Calculated properties

When TiReFeNi (space group P4mm, #99) is calculated with DFT-PBE, the density of electronic states g(E) within roughly 0.2 eV on either side of the Fermi level is 1.141 states/eV per atom, the Fermi velocity averaged over the Fermi surface is 1.984 10⁵ m/s, the degree of spin polarisation around EF is -2.02 % and the highest spin magnetic moment among all atomic sites is 1.892 Bohr magnetons.